First-principles data

NiCs<sub>2</sub>BrCl<sub>5</sub> (I4mm), substitutional I impurity at the Cl site (I<sub>Cl</sub>) (site 1 of 2), with 5% iodine by EV93 -> median photon energy of the optical transitions 3.280 eV
Ag<sub>3</sub>FrS<sub>2</sub> (P-3m1) by PBE0 -> median photon energy of the optical transitions 6.665 eV
ZrCd<sub>2</sub>O<sub>4</sub> (P4<sub>3</sub>22) by HLE17 -> median photon energy of the optical transitions 7.845 eV
Al<sub>3</sub>Ra<sub>2</sub>BaSi<sub>3</sub>H<sub>3</sub> (R3) by HSE06+BSE -> median photon energy of the optical transitions 2.938 eV